Simulation summary

According to HSE06@PBE, a sheet of BiSbTe3 (+1.5% biaxial strain in its plane) (remark: doubtful) has an EA of 4.3 eV.

According to HSE03, a sheet of TiSn2S6 has an EA of 5.7 eV.

According to PBE+SOC, a sheet of MoS2 (+1% uniaxial strain along a shortest lattice vector) has an EA of 4.4 eV.

According to GGA-PBE, a 2D sheet of Ga4Te2SeS (+1% uniaxial strain along a shortest lattice vector) (remark: doubtful) has an EA of 4.1 eV.